Computed values

Formula  Case  Method  Remark  ¹⁷⁷Hf Fermi contact hyperfine interaction [MHz]  Axial part (A∥ − A_iso)/2 of the ¹⁷⁷Hf hyperfine tensor [MHz]
m-HfO2  nearest-neighbor Ta_Hf–Ba_Hf pair, charge 0, spin 1/2, about C1 symmetry, nucleus: Hf with 7 O at 1.97 to 2.45 Å, 2.27 Å from the atom with the most spin  HSE06  this charge is never the stable one; the isotropic part lacks core polarization  -21.5  -0.59